First-principles data

## amorphous InGaZnO4 quenched at 3 K/ps, O atom (bonded to 1 In and 2 Ga at 1.85 to 2.19 Å) (the lower in coupling of 2 such), defect-free, quenched sample 5
r²SCAN results
remark: such values missed their lab check; a learned potential made the glass
nuclear quadrupole coupling constant C_Q of ¹⁷O: 5.42 MHz
asymmetry parameter η of the electric field gradient tensor: 0.56